DFT results

SnGe₃Si₂N₈ (#6), +1% (001) biaxial strain, out-of-plane dimension fixed | DFT (PBE) | average nearest-neighbor distance: 1.824 angstrom | shortest center-to-vertex distance in the N coordination polyhedron: 1.766 angstrom | first-shell N bond distance (max.): 2.023 angstrom
Co₄MoHf (#216), keeping the TiMoCo₄ lattice | DFT (PBEsol) | average nearest-neighbor distance: 2.439 angstrom | average distance from the Hf site to its 16 nearest neighbors: 2.738 angstrom